Simulation summary

α-quartz SiO2(0001) with a silanol number of 9.7 OH/nm² (all geminal), etch step (*O)SiCl3 + HCl(g) + H2O(g) → *OH + H2O(g) + SiCl4(g) (HCl breaking the last Si-O back bond, with H2O as the proton's relay; once the site has reacted with 1 HCl), lateral cell size: 1.44 nm²; r²SCAN+rVV10; length of the new O-H bond in the product: 0.98 Å